Simulation summary

At the HSE06 on r2SCAN+rVV10 geometries level, layered hexagonal (held flat) AlN with Sr on 12.5% of the cation sites and Hf on 12.5% of the cation sites (stress-free, one quasi-random Al36Sr6Hf6N48 cell) (remark: not checked against measurements) shows a relative energy with respect to the wurtzite phase of 198.8 meV per formula unit.